{"formula": "Ge3Ta2W", "sg": "Cmcm", "xc": "PET-OMat-S (machine-learned potential)", "lowest zone-centre optic mode frequency (negative when imaginary) [cm-1]": -84.66}